Computed values

GFN1-xTB (tight binding) run on TiO2 (Pnma) (remark: doubtful: it relaxed to a cell whose proportions differ from the given one's by over 8%) finished: ΔE vs. anatase = 56.20 meV atom⁻¹
DFT (PBE) run on stishovite (silicon(IV) oxide) (remark: doubtful: it includes the strain energy of another functional's geometry) finished: ΔE vs. anatase = -47.18 meV atom⁻¹